| Compound | Space group | System | Method | Remark | Result |
|---|---|---|---|---|---|
| TaS2 (tantalum disulfide) | - | two-dimensional structure, bilayer, one layer rotated by 180°, S directly above S | LDA | - | workfunction 6.19 eV |
| Sn2Pb2S2SeTe | Pm | 2:2 superlattice | r2SCAN | doubtful: it includes the strain energy of another functional's geometry | ΔEf -0.45 eV per atom |